First-principles data

flake-C10 adsorbed on Mo(110), flake-C10: two fused rings of six bare carbon atoms; RPBE//rev-vdW-DF2 (remark: the same calculation in rev-vdW-DF2 missed its lab check); energy of formation from CH4(g) and H2(g) 15.94 eV
CH3CHC adsorbed on Ru/Si-terminated CsCl-type RuSi(110); optB88-vdW//rev-vdW-DF2 (remark: the same calculation in rev-vdW-DF2 missed its lab check); energy of formation from CH4(g) and H2(g) 2.67 eV
Co(CO)3 adsorbed on Si-terminated CoSi2(111) precovered with 2.7 Co per nm², cell cross-section 1.12 nm^2; rev-vdW-DF2 (remark: this method missed its lab check on clean surfaces); reaction energy to form it from solid cobalt and gaseous CH4, H2O and H2 3.14 eV
fluorine-on-oxygen substitutional defect in Ga2O3 (amorphous), O site, originally CN = 3 with r(O–Ga) = 1.84, 1.84, 1.91 Å, EC − EF = 0, w.r.t. ½F2 and ½O2; HSE06 (relaxed in HSE06) (remark: a learned potential made the glass; not checked against measurements; one site in one model; may include the glass's own relaxation; the ion has left its site, so it's more like an interstitial near a neutral vacancy); energy of formation for charge state -1 0.39 eV